| Formula | Space group | Functional | Remark | Magnetization M [Bohr magnetons per atom] |
|---|---|---|---|---|
| PbGaZnSb3 | Imm2, No. 44 | r2SCAN+rVV10 | - | 0.00 |
| alpha-AlYbB4 | - | DFT (PBEsol) | - | 0.00 |
| AuRh36Ni23La12 | P-6m2, No. 187 | r2SCAN meta-GGA | - | 0.00 |
| GeC6As2H18Cl4 | P21/c, No. 14 | r2SCAN+rVV10 | - | 0.00 |
| RbTaP2O8 | C2/m, No. 12 | r2SCAN+rVV10 | - | 0.00 |
| PbBaF6 | R-3m, No. 166 | HSE06 hybrid DFT | - | 0.00 |
| Ga2Y | P6/mmm, No. 191 | r2SCAN meta-GGA | - | 0.00 |
| FeMg7Cu16O32 | C2, No. 5 | r2SCAN+U | the magnetic order is undecided | 0.07 |
| Gd2Rb2Sb2Se9 | C2/m, No. 12 | r2SCAN+rVV10 | - | 0.00 |
| Os4Sr7O19 | C2/m, No. 12 | r2SCAN meta-GGA | - | 0.00 |
| HgMgS2 | P-4m2, No. 115 | r2SCANh | - | 0.00 |
| Ta4Co3Se12 | P-1, No. 2 | r2SCAN+rVV10 | the magnetic order is undecided | 0.05 |